Simulation summary

B3PW91 predicts that Al3SbAs2 [P3m1] (-3% biaxial strain in the (0001) plane) has a theoretical smallest valence-to-conduction band gap at the same k-point of 1.789 eV. LDA gives AlGa₂N₃ [#156] (ε_[112̄0] = +2.4%, uniaxial) a mean atomic volume of 11 Å^3/atom. PBEsol predicts that NbAsP [#8] (ε_[010] = -1.5%, uniaxial) has an a-axis length of 9.116 angstrom, a unit cell dimension b of 3.257 angstrom, a c lattice constant of 13.45 angstrom, a density of 6.663 g/cm3, a mean nearest-neighbour (NN) spacing of 2.511 angstrom and a shortest As–X distance (X in the first shell) of 2.409 angstrom. PBE predicts that TiZrHf₂O₈ [#115] (at a pressure of 6 GPa) has a theoretical VBM–CBM gap of 2.3 eV. Measurements on Ga0.75Al0.25As (alloy, F-43m) find a band gap of 1.81 eV (film, 300 K, direct, reflectivity). GW (G₀W₀@PBE) predicts that Ga3AlAs4 [P-4m2] (+2% biaxial strain in the (001) plane) has a theoretical VBM–CBM gap of 1.1 eV. PBE gives Al₃Sc₂YN₆ [#8] (remark: doubtful: it includes the strain energy of another functional's geometry) a heat of formation of -1.3 eV per atom. PBE predicts that PbSi₉ [#82] (+3.6% shear, axes [110] and [001]) has a theoretical VBM–CBM gap of 0.3 eV. MACE-MPA-0 (machine-learned potential) predicts that Ge₂STe [#8] has a mean atomic volume of 25 Å^3/atom. PBE gives TiGeSi [#43] (at a pressure of 1.5 GPa) an a-axis length of 4.918 angstrom, a unit cell dimension b of 8.678 angstrom, a c lattice constant of 8.429 angstrom, a density of 5.487 g/cm3 and a mean nearest-neighbour (NN) spacing of 2.587 angstrom. PBE predicts that Cu₄Ni₂Co [#44] (ε_[010] = +0.75%, uniaxial) has an a-axis length of 2.497 angstrom, a unit cell dimension b of 3.663 angstrom, a c lattice constant of 17.61 angstrom, a density of 8.876 g/cm3, a mean nearest-neighbour (NN) spacing of 2.476 angstrom and a shortest Co–X distance (X in the first shell) of 2.464 angstrom. PBEsol predicts that AlGa₃P₄ [#8] (-2% (010) biaxial strain) has a mean atomic volume of 20 Å^3/atom. PBE gives AlGa₂NP₂ [#44] (at a pressure of 5 GPa) an a-axis length of 3.599 angstrom, a unit cell dimension b of 3.652 angstrom, a c lattice constant of 14.93 angstrom, a density of 4.102 g/cm3, a mean nearest-neighbour (NN) spacing of 2.150 angstrom and a shortest P–X distance (X in the first shell) of 2.284 angstrom. PBE predicts that Ta₂YTiO₈ [#5] has a heat of formation of -3.0 eV per atom. LDA+SOC predicts that Ta₂Hf [#227] has an average DOS within approximately ±0.2 eV of the Fermi level of 1.816 states/eV per atom. AM05 predicts that AuNiSn2 [P-6m2] (-1.2% biaxial strain in the (0001) plane) has a theoretical VBM–CBM gap of 0.0 eV. r²SCAN+rVV10 predicts that PAsO₄ [#62] has a hole conductivity effective mass (directional harmonic mean) of 3.529 m₀. PBE+D3(BJ) gives W₃VS₈ [#44] a mean atomic volume of 17 Å^3/atom. PBE gives Zn₂HgMgTe₄ [#115] a heat of formation of -0.5 eV per atom. LAK gives VTiW₂S₈ [#35] an average DOS within approximately ±0.4 eV of the Fermi level of 0.485 states/eV per atom. MACE-MPA-0 (machine-learned potential) gives TiPbO₂S [#123] a heat of formation of -1.8 eV per atom. HSE06 predicts that a sheet of ScFeCl6 has a VBM depth below vacuum of 8.7 eV. PBE0@PBE predicts that AlGaIn₂O₆ [#146] (+0.8% (0001) biaxial strain) has a theoretical VBM–CBM gap of 4.0 eV. PET-OMAD-S (machine-learned potential) predicts that Nb₃Ti₄ZrN₈ [#160] has a mean atomic volume of 10 Å^3/atom. r²SCAN predicts that AlGaAg₂S₄ [#42] (remark: doubtful: it includes the strain energy of another functional's geometry) has a total-energy difference E − E(ordered I4̄) of 34.58 meV atom⁻¹. PBEsol predicts that MgZnAsCl [P3m1] has a heat of formation of -0.5 eV per atom. LDA predicts that Cd₅S₃Se₂ [#160] has a mean atomic volume of 26 Å^3/atom. PBEsol predicts that Zn₂CdMgO₄ [#156] (-1.5% (0001) biaxial strain) has a hole conductivity effective mass (directional harmonic mean) of 0.460 m₀, an E_strain of 3.333 meV atom⁻¹ and an avg. in-plane stress (+ = tension) of -2.644 GPa. PBEsol predicts that In₂CN [#166] has a theoretical VBM–CBM gap of 0.0 eV. PBEsol gives PdPtFeCr [#25] (+3.38% shear, axes [001] and [010]) an average DOS within approximately ±0.4 eV of the Fermi level of 0.952 states/eV per atom, a largest on-site spin moment of 2.812 μ_B, an E_strain of 6.732 meV atom⁻¹ and a shearing stress of 4.732 GPa. r²SCAN gives Cd5Se4Te [C2/m] (at 0.5 GPa) an average DOS within approximately ±0.2 eV of the Fermi level of 0.115 states/eV per atom. PBE+U gives rutile-type nickel(II) fluoride a magnetic moment per atom of 0.0 μ_B/atom. PET-OMat-S (machine-learned potential) gives VTi₃Si₈ [#38] (-0.8% (001) biaxial strain) a mean atomic volume of 14 Å^3/atom.